Calculated properties

When tin-doped 2H-WS2 (P63/mmc) at a doping level of 7.7×10²⁰ atoms/cm³ (4.17% W-site substitution) (layered crystal in bulk form, neutral dopant superlattice, r2SCAN+rVV10 cell parameters of the undoped host, SOC excluded) is calculated with HSE06 on r²SCAN+rVV10 geometries (remark: not checked against measurements; its carriers are neither clearly free nor bound), the doping-induced shift of the fourth-lowest split conduction-band-edge level is 0.204 eV, the relative spectral weight of the fourth-lowest level of the split CB edge is 22 %, the shift on doping of the fifth-lowest level into which the conduction band edge splits is 0.385 eV and the spectral weight of the fifth-lowest level into which the conduction band edge splits is 8 %.

We ran HSE06 on r²SCAN+rVV10 geometries on chlorine-doped 2H-WS2 (P63/mmc) at a doping concentration of 2.3×10²¹ cm⁻³ (6.25% of S sites) (no SOC, bulk layered, periodic neutral dopants at the undoped r2SCAN+rVV10 lattice constants, 3m site) (remark: not checked against measurements; another form is close in energy, and other methods may prefer it) and found that its doping-induced shift of the fourth-lowest split conduction-band-edge level is 0.073 eV and its relative spectral weight of the fourth-lowest level of the split CB edge is 8 %.